First-principles data

Within r2SCAN+rVV10, a Pca2_1 Hf0.5Zr0.5O2(111) ferroelectric capacitor with Ir(111) electrodes under short-circuit boundary conditions (6 cation planes thick, ordered alloy, fcc Ir strained to fit the film, abrupt single-domain model, polarization counted from cubic fluorite, with 1/2 H added for each outermost cation at its top interface, polarized toward the top interface, planes counted from the interface that the polarization points away from) (remark: not checked against measurements) is found to have a mean cation Bader charge in cation plane 1 of 2.60 e, a mean cation Bader charge in cation plane 2 of 2.67 e, a mean cation Bader charge in cation plane 3 of 2.67 e, a mean cation Bader charge in cation plane 4 of 2.68 e, a mean cation Bader charge in cation plane 5 of 2.67 e and a mean cation Bader charge in cation plane 6 of 2.57 e.
a ferroelectric o-phase (Pca21) HfO2 (001) layer between two grounded Cr (110) contacts (t = 8 cation planes, bcc Cr electrode adopting the film lattice, abrupt interfaces, monodomain, P counted from cubic fluorite, cation planes counted from the interface P points away from) was studied in r2SCAN+rVV10 (remark: not checked against measurements; the electrode is strained by up to 5.4%), where its mean cation Bader charge in cation plane 1 equals 2.41 e, its mean cation Bader charge in cation plane 2 equals 2.66 e, its mean cation Bader charge in cation plane 3 equals 2.66 e, its mean cation Bader charge in cation plane 4 equals 2.66 e, its mean cation Bader charge in cation plane 5 equals 2.66 e and its mean cation Bader charge in cation plane 6 equals 2.66 e.